Simulation summary

crystal, symmetry, theory, remark, energy of mixing from HfNiSi and HfNiGe in the F-43m structure [meV/atom]
Hf4Ni4SiGe3, P-43m, r²SCAN, doubtful: it includes the strain energy of another functional's geometry, -0.231